[HSE] tetragonal VPd (110) [P4/mmm], 9.4 Å thick film: computed bandgap energy = 0.00 eV
[GGA-PBEsol] TaRh6Pt5 [Cmmm]: cell volume per atom = 14.4 Å^3/atom
[HISS] monoclinic FrAgF5 (100) [C2/m], 8.9 Å thick film (remark: doubtful: it includes the strain energy of another functional's geometry): specific surface energy = 0.07 J m-2
[HSE] TiMo5IrAg [Pmm2], Au substituting for Ag, 1 in 4: energy of substitution = -1.08 eV
[GGA-PBEsol] Ni2AuZn [P4/mmm], neutral Au vacancy, 32-atom cell, from the pure elements: defect formation enthalpy ΔH_f = 1.96 eV
[r²SCAN] Be12Mo [I4/mmm]: density of states within about 0.4 eV of the Fermi energy = 0.150 states/eV per atom
[r2SCAN+D3(BJ)] triclinic Te4O6ClF3 [P1]: electron effective mass m* = 0.89 m₀
[r2SCAN+D3(BJ)] trigonal HgBr2 (mercuric bromide) [P-3m1], two-dimensional crystal, N = 3 layers: VBM depth below vacuum = 7.25 eV